We ran PET-OMat-S (machine-learned potential) on LaNi2Ga5 in Immm, No. 71 and found that its energy of formation is -0.52 eV per atom. When Mo substituting for Cr (next to 8 Au and 4 Cr) in Cr3Au5 in Cmmm (1 in 12) is calculated with v2-sregTM (remark: not the ground state; doubtful), the density of states within about 0.4 eV of the Fermi level is 0.678 states/eV per atom, the spin polarisation near the Fermi level is 35.87 %, the net spin moment of the cell is 43.1 μB and the largest spin moment on one atom is 3.735 μB. When the Sn(Bi) defect in SrBi2O4 in R-3m, No. 166 (1 in every 8 substituted) is calculated with vdW-DF (remark: doubtful: it includes the strain energy of another functional's geometry), the substitution energy is -0.03 eV. We ran HISS on Mg2La3In(110) in P4/mmm, No. 123 (11.0 Å thick) and found that its density of states within about 0.2 eV of the Fermi level is 0.838 states/eV per atom. When BaCaAg2Te2F2 in P4mm, No. 99 is calculated with PBEsol+D3(BJ), the computed band gap is 1.27 eV. When WHfTe4 in Cm is calculated with rSCAN, the density of states within about 0.4 eV of the Fermi level is 0.613 states/eV per atom. When the neutral Al(Sb) defect (site 4 of 6) in In6AlPSb6 in P1, No. 1 (28-atom supercell) is calculated with r2SCAN meta-GGA, the mean outward shift of the defect site's first shell of neighbours is -0.126 Å and the largest shift of a host atom is 0.188 Å. When ScGaO3(10-10) in P63/mmc, No. 194 (11.4 Å thick) is calculated with DFT (PBEsol), the mean distance to the nearest neighbour is 1.969 Å, the distance between the film's outermost nuclei is 10.32 Å and the shortest distance between two atoms is 1.899 Å. When the neutral Hf(Ti) defect (site 2 of 2) in HfTi2N3 in P-1, No. 2 (24-atom supercell) is calculated with HSE12, the density of states within about 0.4 eV of the Fermi level is 0.300 states/eV per atom. When Ca2Mg3Au2Ga in Cm, No. 8 is calculated with OFR2, the density of states within about 0.2 eV of the Fermi level is 0.491 states/eV per atom. We ran DFT (PBEsol) on the (110) surface of HfTiTaPd in P4mm (6.8 Å film) and found that its surface energy is 2.25 J/m². We ran PBEsol+DMFT on NbW3 in Fm-3m and found that its largest lasting moment of a d shell in the paramagnet is 0.016 μB, its largest instantaneous moment of a d shell is 1.694 μB and its mass enhancement of the quasiparticles is 1.017.